DFT results

Formula & Space group & System & Method & Remark & Result \\
\hline
Cs2N3I & P4/mbm & - & HSE06+BSE & - & lowest direct exciton binding energy 2.525 eV; index of refraction at 589 nm (excitons included) 1.844 \\
Na$_3$TeF & No. 221 & at 2 gigapascals & QSGW & - & calculated bandgap energy 5.2 eV \\
OsSrK$_2$O$_6$ & No. 225 & - & r²SCAN & doubtful & mean high-frequency relative permittivity 3.905; direction-averaged n(0) 1.976 \\
NiCoY$_2$Se$_6$ & No. 148 & - & r²SCAN & - & N(E) within ~0.4 eV of E$_F$ 0.461 states/eV per atom; highest Γ-point phonon frequency of the simulation cell 226.0 cm⁻¹ \\
Al$_2$RbCsS$_4$ & No. 5 & - & GGA-PBEsol & - & volume 29 Å³ per atom \\
BaNiF$_6$ (barium hexafluoronickelate(IV)) & No. 166 & uniaxial strain ε = +1% along [1-100] & r²SCAN & without LO-TO splitting & highest-frequency Γ mode without LO–TO splitting 633 cm⁻¹ \\
Pt$_3$SeS$_3$Te$_2$ & No. 156 & -2.4% isotropic strain within the (0001) plane & r2SCAN+D3(BJ) & - & volume 21 Å³ per atom \\
NiW$_2$Ta$_3$ & No. 123 & - & HSE06 & - & min. optical phonon freq. at Γ (imag. as negative) 65.21 cm⁻¹ \\
CoRuVSi$_3$ & No. 160 & -2% isotropic strain within the (0001) plane & HSE06 & - & volume 13 Å³ per atom \\
Hg$_6$S$_2$SeTe$_3$ & No. 156 & - & PET-OMat-S (machine-learned potential) & - & Voigt–Reuss–Hill shear modulus 13.19 GPa; VRH Young's modulus 35.46 GPa; C$_{11}$ 60.11 GPa; C$_{12}$ 27.54 GPa; C$_{13}$ 24.74 GPa; C$_{33}$ 67.26 GPa \\
Al$_8$Pt$_3$Ni & No. 221 & - & MACE-MPA-0 (machine-learned potential) & without LO-TO splitting & highest-frequency Γ mode without LO–TO splitting 297 cm⁻¹ \\
HfMnF$_6$ & No. 148 & - & HSE06 & - & volume 18 Å³ per atom \\